Simulation summary

At the hybrid DFT (HSE06) level, Cu_i near the a-SiO2/a-InGaZnO4 interface (host a-InGaZnO4, depth from interface 2: 0.2 Å, bonded neighbors: 4 O at q = +3, 2 O at q = +1) (remark: one site in one model; this method missed its lab check) shows an isotropic Cu-63 hyperfine coupling constant of the atom with the largest spin density, charge state +2 of -267.9 MHz.